formula  space group  system  theory  result
Cu2Al3  I4/mmm  -  DFT (PBEsol)  DOS within ~0.2 eV of E$_F$ 0.338 states/eV per atom
AuC$_2$Nb$_4$Si  #187  -  DFT (PBEsol)  DOS within ~0.2 eV of E$_F$ 0.537 states/eV per atom; G$_{Hill}$ 86.37 GPa; Hill-averaged Young's modulus 228.7 GPa; second-order elastic constant C$_{11}$ 311.4 GPa; second-order elastic constant C$_{12}$ 144.4 GPa; second-order elastic constant C$_{13}$ 181.6 GPa
Al$_2$LaPd$_4$Y  #187  -  HISS  DOS within ~0.2 eV of E$_F$ 0.412 states/eV per atom
ScMn2Si2  I4/mmm  on the lattice of ErMn2Si2  PBEsol+SOC  DOS within ~0.2 eV of E$_F$ 0.604 states/eV per atom; largest on-site spin moment 1.869 Bohr magnetons; maximum on-site orbital magnetic moment (absolute value) 0.027 Bohr magnetons